DFT results

FePtRhGe in F-43m by SevenNet-0 (machine-learned potential) => lowest optical phonon at the zone centre (negative if imaginary) -49.07 cm⁻¹
As2 Ba2 O1 Pb2 in No. 139, in the unit cell of Ba2Ca2As2O by GGA-PBEsol => lowest optical phonon at the zone centre (negative if imaginary) -88.60 cm⁻¹
NaCdP in P63/mmc by PBEsol+D3(BJ) (remark: doubtful: it relaxed to a cell whose proportions differ from the given one's by over 8%) => lowest optical phonon at the zone centre (negative if imaginary) -102.2 cm⁻¹
Pd3AgCu2 in P-3m1 by HSE06 hybrid DFT => lowest optical phonon at the zone centre (negative if imaginary) 49.04 cm⁻¹
Ca3Y in Pm-3m by WC => lowest optical phonon at the zone centre (negative if imaginary) 123.2 cm⁻¹
Pt1 V1 in No. 123, under uniaxial strain of -2% in the [001] direction by HSE06 hybrid DFT => lowest optical phonon at the zone centre (negative if imaginary) 184.0 cm⁻¹
Ge2 Hf1 O8 Zr1 in No. 8, in the unit cell of HfTiGe2O8 by GGA-PBEsol => lowest optical phonon at the zone centre (negative if imaginary) 83.50 cm⁻¹
TiCoAg in I4mm by HSE12s (remark: doubtful: differences from other cells or methods may come from unequal k-meshes, smearings or other settings) => lowest optical phonon at the zone centre (negative if imaginary) 154.0 cm⁻¹